Calculated properties

We ran PBE+D3(BJ) on SnWS<sub>3</sub>Te in P-6m2 and found that its near-Fermi-level density of states (DOS, window half-width ≈ 0.4 eV) is 0.212 states/eV per atom. When ZrHf<sub>2</sub>C<sub>3</sub> in I4/mmm is calculated with PBEsol, the formation energy from the elements is -0.99 eV atom⁻¹. When MgCdZnS3 in P3m1 (-1.2% biaxial strain in the (0001) plane) is calculated with r2SCAN+D3(BJ), the reciprocal of the direction-averaged inverse hole effective mass is 0.575 m_0. When VGaCGe in P3m1 (pressurized to 1.5 GPa) is calculated with PBEsol, the near-Fermi-level density of states (DOS, window half-width ≈ 0.2 eV) is 0.617 states/eV per atom, the near-E<sub>F</sub> spin polarization is -20.44 % and the maximum atom-resolved spin moment is 1.344 Bohr magnetons. We ran SevenNet-l3i5 (machine-learned potential) on Y2CuO4 in I4/mmm and found that its atomic volume is 12.7 Å^3/atom. We ran PBEsol on GaSb<sub>3</sub>SeTe<sub>5</sub> in Imm2 (under uniaxial strain of +1% in the [010] direction) and found that its lattice parameter a is 4.257 Å, its b is 6.189 Å, its c-axis length is 21.95 Å, its density ρ is 6.616 g cm⁻³, its avg. NN distance r<sub>NN</sub> is 2.996 Å and its shortest Ga–neighbor distance in the first coordination shell is 2.952 Å. We ran GFN1-xTB (tight binding) on SiGe in P-6m2 and found that its atomic volume is 23.2 Å^3/atom. When HfTiO<sub>4</sub> in Cmmm is calculated with PBEsol, the atomic volume is 11.3 Å^3/atom.